Computed values

When F on O's site in amorphous In-Ga-Zn oxide (In:Ga:Zn = 10:1:1) (at an O site originally bonded to Zn at 2.03 Å, In at 2.13 Å, In at 2.16 Å, In at 2.37 Å, Fermi level at the conduction band minimum, against ½F2 and ½O2) is calculated with HISS (remark: a learned potential made the glass; not checked against measurements; one site in one model), the formation energy in charge state +1 is -0.95 eV and the formation energy in charge state -1 is -0.19 eV. When interstitial O in a non-crystalline In-Ga-Zn mixed oxide (In:Ga:Zn = 2:3:1 by moles of metal) (at a site where it rests at charge 0 as a peroxide ion, with O bonded to In at 2.13 Å, In at 2.19 Å, and O bonded to Ga at 2.00 Å, Zn at 2.01 Å, Fermi level at the conduction band minimum, against ½O2) is calculated with HSE06 (relaxed in HSE06) (remark: a learned potential made the glass; not checked against measurements, and a related check on crystals missed; one site in one model), the formation energy in charge state 0 is 0.98 eV, the formation energy in charge state -1 is 0.87 eV and the formation energy in charge state -2 is -0.74 eV. When Ta(N(CH₃)₂)3 on Si-terminated TaSi₂(10-12) is calculated with r2SCAN+rVV10//rev-vdW-DF2 (remark: the same calculation in rev-vdW-DF2 missed its lab check), the formation energy w.r.t. Ta(s) + CH₄(g) + NH₃(g) + H₂(g) is 2.91 eV. We ran HISS on the nitrogen-on-oxygen substitutional defect in amorphous indium-gallium-zinc oxide (In:Ga:Zn molar ratio of 3:1:2) (at an O site originally bonded to In at 2.07 Å, In at 2.13 Å, In at 2.15 Å, Fermi level at the conduction band minimum, against ½N2 and ½O2) (remark: a learned potential made the glass; not checked against measurements, and a related check on crystals missed; one site in one model; includes a lasting rearrangement of the glass) and found that its formation energy in charge state +1 is 5.93 eV.